Simulation summary

| compound | space group | system | theory | remark | result |
|---|---|---|---|---|---|
| intermetallic Zr4Pd4LiAg3 | Imm2 | - | PET-OMat-S (machine-learned potential) | - | volume 18.1 Å³ per atom |
| intermetallic Ni9CdIn2 | P-3m1 | - | DFT (PBEsol) | - | transverse speed of sound in a polycrystal 2.704 km/s; elastic Debye temperature 389.2 K |
| In6PAs2Sb3 | P3m1 | - | r2SCAN+D4 | - | energy of formation -0.26 eV per atom |
| TaRe2S5Se | P3m1 | - | DFT-LDA | - | net moment 0.00 μB per atom |
| rhombohedral graphite (C) | R-3m | at 2 GPa | r2SCAN+rVV10 | - | change in volume -3.808 % |
| atokite (Pd3Sn) | - | +0.75% isotropic strain within the (111) plane | PET-OMAD-S (machine-learned potential) | without LO-TO splitting | top optical phonon 201 cm⁻¹ |
| sodium yttrium indium oxide Na2YInO4 | P2/m | cell parameters taken from Na2YBiO4 | r2SCAN+D3(BJ) | - | static permittivity 16.1 |
| magnesium mercury sulfide MgHgS2 | I-42d | - | r2SCAN meta-GGA | - | lowest optical phonon at the zone centre (negative if imaginary) 34.58 cm⁻¹; mean electronic relative permittivity 5.507; long-wavelength refractive index (mean over directions) 2.347 |
| HfV2S4Se2 | P-3m1 | on the lattice of HfZr2S4Se2 | DFT-LDA | - | density of states within about 0.2 eV of the Fermi level 0.634 states/eV per atom; spin polarisation near the Fermi level 86.75 %; largest spin moment on one atom 1.187 μB |
| intermetallic LaAg3Zn | Cm | - | r2SCAN+SOC | - | density of states within about 0.2 eV of the Fermi level 0.474 states/eV per atom |
| Ge5SiN8 | F-43m | - | DFT (PBEsol) | - | elastic constant C44 235.9 GPa; Poisson's ratio (Hill average) 0.207; Vickers hardness (empirical estimate) 27.25 GPa; longitudinal speed of sound in a polycrystal 8.893 km/s; transverse speed of sound in a polycrystal 5.407 km/s; elastic Debye temperature 834.7 K |
| intermetallic W4Ru | I4/mmm | cell parameters taken from W4Ag | DFT (PBEsol) | - | resistivity times mean free path, ρλ (along c) 6.819 10⁻¹⁶ Ω m² |